First-principles data

melt-quenched amorphous (Hf<sub>0.62</sub>Zr<sub>0.38</sub>)O<sub>2</sub> | r²SCAN+rVV10 (remark: a learned potential made the glass; this method failed its lab check; its conductivities tend to be low) | Allen-Feldman thermal conductivity at 100 K 0.426 W m-1 K-1 | Allen-Feldman thermal conductivity at 150 K 0.600 W m-1 K-1 | Allen-Feldman thermal conductivity at 200 K 0.731 W m-1 K-1 | Allen-Feldman thermal conductivity at 250 K 0.826 W m-1 K-1 | Allen-Feldman thermal conductivity at 400 K 0.979 W m-1 K-1 | Allen-Feldman thermal conductivity at 500 K 1.03 W m-1 K-1
melt-quenched amorphous SiAlON (31.4 at.% Si, 8.9 at.% Al, 26.9 at.% O and 32.8 at.% N) | r²SCAN+rVV10 (remark: a learned potential made the glass; this method failed its lab check; its conductivities tend to be low) | Allen-Feldman thermal conductivity at 100 K 0.474 W m-1 K-1 | Allen-Feldman thermal conductivity at 150 K 0.744 W m-1 K-1 | Allen-Feldman thermal conductivity at 200 K 0.949 W m-1 K-1 | Allen-Feldman thermal conductivity at 250 K 1.10 W m-1 K-1 | Allen-Feldman thermal conductivity at 400 K 1.37 W m-1 K-1 | Allen-Feldman thermal conductivity at 500 K 1.47 W m-1 K-1
melt-quenched amorphous yttrium silicon oxide (Y<sub>0.83</sub>Si<sub>0.17</sub>O<sub>1.585</sub>) | r²SCAN+rVV10 (remark: a learned potential made the glass; this method failed its lab check; its conductivities tend to be low) | Allen-Feldman thermal conductivity at 100 K 0.470 W m-1 K-1 | Allen-Feldman thermal conductivity at 150 K 0.632 W m-1 K-1 | Allen-Feldman thermal conductivity at 200 K 0.738 W m-1 K-1 | Allen-Feldman thermal conductivity at 250 K 0.808 W m-1 K-1 | Allen-Feldman thermal conductivity at 400 K 0.913 W m-1 K-1 | Allen-Feldman thermal conductivity at 500 K 0.943 W m-1 K-1
melt-quenched amorphous tantalum lanthanum silicon oxide (La/(Ta+La+Si) = 0.19, Si/(Ta+La+Si) = 0.07) | r²SCAN+rVV10 (remark: a learned potential made the glass; this method failed its lab check; its conductivities tend to be low) | Allen-Feldman thermal conductivity at 600 K 0.772 W m-1 K-1